Simulation summary

r2SCAN gives TiFeCo2Ir2Ga2 (space group P-4m2) a CIELAB lightness L* of 79, a color coordinate a* of -1, a yellowness (b*) of -1 and a C* of 2. r2SCAN+U predicts that BaMo(BO3)2 (space group P-1) has an elastic stiffness constant C44 of 25.2 GPa, an elastic stiffness constant C55 of 28.9 GPa, an elastic stiffness constant C66 of 64.4 GPa, an elastic stiffness constant C14 of -13.6 GPa, an elastic stiffness constant C15 of 18.4 GPa and an elastic stiffness constant C16 of -9.1 GPa. r2SCAN+rVV10 predicts that MgBaAs2 (space group I4/mmm) has an imaginary dielectric function ε2 (interband only) at 3 eV of 4.3 and an imaginary dielectric function ε2 (interband only) at 5 eV of 11. r2SCAN+rVV10 predicts that SnAgSeS (space group P4mm) has an average Bader volume of Ag of 19.6 Å3, an average Bader volume of Sn of 20.4 Å3, an average Bader volume of Se of 27.0 Å3 and an average Bader volume of S of 24.6 Å3.